hybrid DFT (HSE06) gives a Br atom occupying an O lattice site in zircon VLuO₄ (substitution level 1/24) an energy of substitution of 4.22 eV.
HSE06+D3(BJ) gives a Zr atom occupying a W lattice site (site 2 of 2) in monoclinic MoTiW₂Se₈ [Cm] (substitution level 1/4) an energy of substitution of -1.01 eV.
optB86b-vdW predicts that a Sn atom occupying a Ge lattice site in hexagonal Nb₂Zr₃Ge₃ [P6₃/mcm] (substitution level 1/12) (remark: doubtful: it includes the strain energy of another functional's geometry) has an energy of substitution of 0.95 eV.
DFT (r2SCAN) predicts that Pt substituting for Ag (12-fold site) in Ag3Cu4 [I4/mmm] (1 in 15) has an energy of substitution of -0.18 eV.
DFT (r2SCAN) gives a Sb atom occupying a P lattice site (site 3 of 5) in monoclinic Mo₈P₅ [Pm] (substitution level 1/10) an energy of substitution of 2.86 eV.
optB88-vdW predicts that a Sb atom occupying a Ge lattice site in orthorhombic MgPt₇Ge₂Bi₂ [Fmmm] (substitution level 1/4) (remark: doubtful: it includes the strain energy of another functional's geometry) has an energy of substitution of 0.18 eV.
optB88-vdW gives a Zn atom occupying a Hg lattice site in rhombohedral HgGeF₆ [R3̄] (substitution level 1/4) (remark: doubtful: it includes the strain energy of another functional's geometry) an energy of substitution of -2.66 eV.
r2SCAN+D3(BJ)-ATM gives a Sn atom occupying a Ti lattice site in B11 AgTi (substitution level 1/16) an energy of substitution of -0.16 eV.